{"formula": "bixbyite indium oxide", "case": "substitutional C impurity at the O site, defect charge -1, spin magnetic moment 1 μ_B", "xc": "HSE06", "distance from C to In (the nearest In) [Å]": 2.12, "stretching force constant between C and In (the nearest In) [eV/Å²]": 11.3, "distance from C to In (the 2nd nearest In) [Å]": 2.16, "stretching force constant between C and In (the 2nd nearest In) [eV/Å²]": 9.7, "distance from C to In (the 3rd nearest In) [Å]": 2.16, "stretching force constant between C and In (the 3rd nearest In) [eV/Å²]": 9.0}